{"formula": "free-standing (001) slab of polar orthorhombic (Pca21) Hf0.5Zr0.5O2 with 6 cation layers", "case": "polar axis c, Hf and Zr in alternate planes, at +1.5% biaxial strain, bare, faces named by its polarization as cut", "xc": "one-shot HSE06 on r2SCAN+rVV10 orbitals and geometries", "remark": "not checked against measurements; the film left that phase as it relaxed, and what it became depends on the search; the k-mesh can miss a band edge", "P+ surface electron affinity [eV]": 2.79, "χ (P⁻ surface) [eV]": 2.79}